Calculated properties

TASK gives oxygen vacancy with incorporated hydrogen near the interface between amorphous ZrO2 and the amorphous Al2O3 beneath it (5.2 Å into the amorphous Al2O3 from interface 1) (remark: one site in one model; shallow levels aren't counted; the passivant doesn't stay bonded at the defect; a nearby site is lower; a lower state of another sort isn't counted; includes a wider rearrangement of the stack; its depth differs with its charge) a thermodynamically stable charge state with E_F at the valence band maximum of amorphous ZrO2 of 3 e and a stable charge state at the CBM of amorphous ZrO2 of -1 e.